Calculated properties

formula; symmetry; system; functional; orientationally averaged effective hole mass (harmonic average) [m_e]
ordered CuZn0.5Cd0.5GaS3; P1; (001) biaxial strain, ε = +2.4%; BEEF-vdW; 0.421